{"compound": "ordered In₀.₂₅Ga₀.₇₅Sb", "space_group": "P4̄3m", "method": "GGA-PBE", "remark": "doubtful", "frequency of the highest optical mode at Γ in the computed cell [cm^-1]": 188.4}
{"compound": "ordered CdTe₀.₅Se₀.₅", "space_group": "P4̄m2", "method": "GGA-PBE", "frequency of the highest optical mode at Γ in the computed cell [cm^-1]": 159.4, "excess enthalpy over a mechanical mixture of F4̄3m CdSe and F4̄3m CdTe [meV atom⁻¹]": 13.93}
{"compound": "ordered InSb₀.₅As₀.₅", "space_group": "P4̄m2", "method": "r²SCAN", "frequency of the highest optical mode at Γ in the computed cell [cm^-1]": 196.1, "excess enthalpy over a mechanical mixture of F4̄3m InSb and F4̄3m InAs [meV atom⁻¹]": 24.67}
{"compound": "ordered SrHf₀.₅Zr₀.₂₅Ti₀.₂₅O₃", "space_group": "P4/m", "method": "GGA-PBEsol", "frequency of the highest optical mode at Γ in the computed cell [cm^-1]": 837.1}
{"compound": "BaPbTi2O6", "space_group": "I4mm", "method": "GGA-PBE", "remark": "doubtful: it relaxed to a cell whose proportions differ from the given one's by over 8%", "frequency of the highest optical mode at Γ in the computed cell [cm^-1]": 786.2}
{"compound": "TiSrO₃", "space_group": "R3m", "method": "r²SCAN", "frequency of the highest optical mode at Γ in the computed cell [cm^-1]": 843.1}
{"compound": "zinc-blende GaSb", "space_group": "F4̄3m", "method": "PET-OMAD-S (machine-learned potential)", "frequency of the highest optical mode at Γ in the computed cell [cm^-1]": 214.3}
{"compound": "zinc-blende Si₀.₅Ge₀.₅", "method": "PET-MAD-S 1.6 (machine-learned potential)", "frequency of the highest optical mode at Γ in the computed cell [cm^-1]": 410.1, "ΔE_mix vs. Fd3̄m Ge and Fd3̄m Si [meV atom⁻¹]": 9.044}